DFT results

Nb2Pt2Se5Te3 [P3m1] | optB88-vdW (remark: doubtful: it includes the strain energy of another functional's geometry) | ΔEf -0.44 eV/atom
BeZn3S2Se2 [R3m] | evGW@r²SCAN | calculated direct band gap 3.638 eV
Co7Ti [P-6m2, no. 187] | r2SCAN (remark: doubtful) | total magnetic moment per atom 1.22 μ_B/atom
Ca6HfS8 [Fm-3m], +3% uniaxial strain along [111], other dimensions held | HSE06 | me* 0.57 mₑ
copper aluminate (CuAl2O4) [P-42m, no. 111] | PBEsol | lowest zone-center optical phonon frequency (negative if imaginary) 134.2 1/cm
K2NiF4-type calcium orthogermanate | PBEsol | calculated direct band gap 3.746 eV
FeIrZn6 [Pmm2, no. 25] | MACE-MPA-0 (machine-learned potential) (remark: not the ground state) | B0 114 GPa
germanium diselenide (GeSe2) [I-42d, no. 122] | PBEsol | me* 0.54 mₑ
BiGaHf2Ni2 [P-4m2, no. 115] | QSGW | calculated electronic band gap 0.40 eV
tetragonal perovskite SZO | rSCAN | calculated electronic band gap 4.26 eV
Cs2HKO8S2 [C2/m, no. 12] | WC | me* 0.48 mₑ
Ba4Bi2CaN2Sr [Cmmm, no. 65] | HSE06 | calculated direct band gap 0.240 eV
Ag6CaGe2 [P4/mmm, no. 123] | HSE06 | electronic density of states near the Fermi level (within about 0.2 eV) 0.230 states/eV per atom
GaN4PZn2 [I-4, no. 82] | optB88-vdW | cell volume per atom 11.0 Å^3/atom
HfRh6Ti [P4/mmm, no. 123], ε_biax = -1.2% in the (001) plane | r2SCAN | lattice parameter a 5.419 angstrom | lattice constant c 3.900 angstrom | density 12.23 g/cm³ | nearest-neighbor distance averaged over all atoms 2.680 angstrom | shortest bond length from Hf to its first coordination sphere 2.709 angstrom | maximum first-shell bond length around hafnium 2.762 angstrom
AgC2Li [P-6m2, no. 187] | MACE-MPA-0 (machine-learned potential) | ΔEf 0.30 eV/atom
Sc5CoGa4 [P4/mmm] | vdW-DF2 (remark: doubtful: it includes the strain energy of another functional's geometry) | ΔEf -0.42 eV/atom
Cs2TeCl4Br2 [I4/mmm] | PBEsol | B0 11 GPa
C2N2TaTi3 [R-3m, no. 166] | r2SCAN | lattice parameter a 3.062 angstrom | lattice constant c 29.93 angstrom | density 7.723 g/cm³ | nearest-neighbor distance averaged over all atoms 2.149 angstrom
manganese niobate (MnNb2O6) [P4_2/mnm, no. 136], in the unit cell of CuNb2O6 | r2SCAN | calculated electronic band gap 0.76 eV
O1-nickel dioxide [P-3m1, no. 164], uniaxial strain ε = -1.6% along [1-100] | MGGAC (remark: doubtful) | orientationally averaged effective hole mass (harmonic average) 2.362 mₑ
Co4Ir2MoW [Amm2, no. 38], ε_biax = -0.5% in the (001) plane | MACE-MPA-0 (machine-learned potential) | cell volume per atom 12.7 Å^3/atom
CrPt [Pmma], -1% biaxial strain in the (001) plane | r2SCAN | total magnetic moment per atom 0.00 μ_B/atom
Ru4Cu2NiAl7 [C2/m] | PBEsol | density 7.184 g/cm³ | nearest-neighbor distance averaged over all atoms 2.510 angstrom | lattice parameter a 12.93 angstrom | unit cell dimension b 4.097 angstrom | lattice constant c 8.737 angstrom | ∠(a, c) of the conventional cell 128.9 degrees